DFT results

Within r2SCAN molecular dynamics, the recoil ejection of F from the surface of reconstructed m-HfO₂(001) (initially bare) with 5.7 per nm² of O→2 F substitutions (T = 0 K, cell area A = 1.06 nm², E_recoil = 8.017 eV, outward and ⊥ surface, outermost F bound to 1 surface Hf, single trajectory) (remark: the fragment may still share charge with the slab where its flight was stopped) is found to have an upward displacement of the F atom at 6.17 fs of 0.54 Å, an upward displacement of the F atom at 13.24 fs of 1.07 Å, an upward displacement of the F atom at 20.08 fs of 1.51 Å, an upward displacement of the F atom at 29.55 fs of 2.04 Å, an upward displacement of the F atom at 40.37 fs of 2.56 Å and an upward displacement of the F atom at 50.21 fs of 3.00 Å.